When the point defect V_F^× in CsHgAlF6 (P312) (relative to the pure elements, supercell of 27 atoms) is calculated with PBEsol, the defect formation energy is 3.76 eV.
We ran PBEsol on Hf2BN (P21/m) and found that its length of lattice vector a is 3.304 Å, its lattice parameter b is 3.151 Å, its c-axis lattice parameter is 9.392 Å, its calculated density is 13.17 g cm⁻³, its mean distance to the closest neighbouring atom is 2.083 Å and its mean nearest-neighbour (NN) distance of hafnium for a coordination number of 5 is 2.326 Å.
When a slab model of the (110) surface of YScCu (around 12 Å in thickness, indices relative to the ordered structure's axes, outermost Cu exchanged for Ag) is calculated with PBEsol, the mean distance to the closest neighbouring atom is 2.796 Å, the thickness between the outermost atoms is 9.421 Å and the shortest interatomic distance between a substituted site and the remainder of the film is 2.793 Å.
When HfZrTi2Ni4Si4 (Cm) is calculated with SevenNet-l3i5 (machine-learned potential) (remark: doubtful: it relaxed to a cell whose proportions differ from the given one's by over 8%), the shear sound speed (polycrystalline) is 2.487 km s⁻¹ and the elastic-constant Debye temperature TD is 342.6 K.
When the point defect Cu_Te^× in Rb2Cu2STe (Amm2) (supercell of 36 atoms) is calculated with r2SCAN+D4, the M_tot per cell is 1 μB and the highest spin moment of any atom is 0.110 μB.
We ran SCAN+rVV10 on SrNiTeO6(11-20) (P312) (d_slab = 10.0 Å) (remark: doubtful: the cells may be in different spin or electronic states, so their differences needn't come from the stated change) and found that its EA is 5.84 eV.
We ran r²SCAN on Au4Cu4Ge(001) (I4/mmm) (d_slab = 7.5 Å) and found that its mean distance to the closest neighbouring atom is 2.621 Å, its z_max − z_min of the slab's atomic positions is 5.832 Å and its smallest interatomic separation is 2.501 Å.
When Ag6BiPSe8 (F-43m) is calculated with HSE06 (remark: doubtful: it includes the strain energy of another functional's geometry), the mixing energy relative to Ag3BiSe4 and Ag3PSe4 in the P-43m structure is 19.83 meV atom⁻¹.
We ran r²SCAN on Sr substituting for Ca (site 1 of 2) in Ca2RuAgO6 (R3) (1 in 14) and found that its M_tot per cell is 7 μB and its highest spin moment of any atom is 1.314 μB.
We ran DD-RSH-CAM on MgCd3Ti4N8 (P1) and found that its computed band gap Eg is 3.43 eV.
When K4LiAg3Se4 (I-42m) is calculated with LDA, the mixing energy relative to KAgSe and KLiSe in the P4/nmm structure is -5.823 meV atom⁻¹.
When the point defect V_Ni^× (next to 3 Al, 2 Ge and 8 Ni) in Ni4AlGe (Pmc21) (supercell of 24 atoms) is calculated with HSE06, the N(E) within ~0.4 eV of EF is 0.305 states/eV per atom.
We ran r²SCAN on the point defect Ni_Li (site 2 of 2) in Cs2Li3GaO4 (Ibam) (1 in every 12 substituted) and found that its length of lattice vector a is 5.043 Å, its lattice parameter b is 10.06 Å, its c-axis lattice parameter is 11.83 Å, its mean distance between the dopant and its 4 nearest neighbours is 2.082 Å and its relative variation of the volume per atom is 0.997 %.
When the point defect V_Ga^× in ScNi4Ga (F-43m) (supercell of 24 atoms) is calculated with HSE06, the N(E) within ~0.4 eV of EF is 0.517 states/eV per atom.
When the point defect Al_Si (next to 4 Si) in GeSi2 (Pmna) (1 in every 16 substituted) is calculated with BLYP (remark: doubtful), the computed gap between the highest occupied and lowest unoccupied levels is 0.000 eV.
We ran N12-SX on a slab model of the (10-10) surface of MgCd2S3 (approx. thickness: 10 Å, orientation: {211} (parent cubic basis)) and found that its computed smallest direct gap is 1.534 eV.